* fluorinated m-HfO2(-111) at a coverage of 18.3 F atoms nm⁻², F atom (bonded to B, and to Hf of the surface) of intact adsorbed BF3, adsorbate coverage of 0.76 per nm²: HSE06 ΔSCF on r²SCAN+rVV10 geometries (remark: not checked against measurements; the surface is metastable, as it has a lower form; a bond of the surface opens) F 1s core-level shift (CLS) from the line of F bound to B in gas-phase BF3 -1.41 eV
* α-cristobalite SiO2(101) with 2.4 OSiMe3 and 2.4 OH per nm², F atom (bonded to Ta) of intact adsorbed TaF5, coverage 0.61 per nm²: PBEsol ΔSCF on r²SCAN+rVV10 geometries (remark: not checked against measurements; one of several forms of this termination) F 1s chemical shift referenced to gas-phase TaF5, mean of 5 F bonded to Ta -1.65 eV